First-principles data

At the r2SCAN+D3(BJ)-ATM level, Nb2Br5Cl3 (Cm) shows a NbCl4–NbBr4 mixing energy (C2/m endmembers as reference) of 13.86 meV atom⁻¹.